DFT results

Q: What does LAK on r²SCAN geometries give for an In atom (bonded to 6 O at 2.09 to 2.63 Å) in melt-quenched amorphous InGaZnO<sub>4</sub> (quench rate 3 K/ps) (quenched structure 8, no defects) (remark: such values missed their lab check, which had only other elements; a learned potential made the glass)?
A: The quadrupole coupling C_Q of ¹¹⁵In is -240 MHz.